Task: estimate the HSE06 on r2SCAN geometries result for an In atom (neighbours O at 2.05, 2.11, 2.14, 2.16 and 2.48 Å; nearest metal Ga at 3.05 Å; 6.65 Å from the defect) at an O vacancy holding one H (charge 0; as H on metal; the missing O was bonded to 1 In, 1 Ga and 1 Zn; nearest metals Zn at 1.9 Å, In at 2.3 Å, Ga at 3.2 Å, In at 3.7 Å and In at 3.8 Å) in low-density amorphous InGaZnO₄ (5.24 g/cm³) (remark: a learned potential made the glass; it may ionize in a larger cell; this form is never the stable one in HSE06).
Answer: N_s↑ − N_s↓ in the atom's PAW sphere 0.024 electrons, n_p↑ − n_p↓ within the atomic PAW sphere 0.003 electrons and local d spin magnetization in the PAW sphere 0.000 electrons

Q: What does HSE06 on r2SCAN geometries give for a Ga atom (neighbours O at 1.90, 2.01, 2.01, 2.05 and 2.18 Å; H at 1.73 Å; nearest metal Ga at 2.96 Å; 1.73 Å from the defect) at an O vacancy holding one H (charge 0; as H on metal; the missing O was bonded to 3 Ga; nearest metals Ga at 2.2 Å, Ga at 2.4 Å, Ga at 2.6 Å, Ga at 3.1 Å and Ga at 3.3 Å) in Ga₂O₃ with an amorphous structure (remark: a learned potential made the glass; this form is never the stable one in HSE06)?
A: The N_s↑ − N_s↓ in the atom's PAW sphere is 0.002 electrons, the n_p↑ − n_p↓ within the atomic PAW sphere is 0.002 electrons and the local d spin magnetization in the PAW sphere is 0.002 electrons.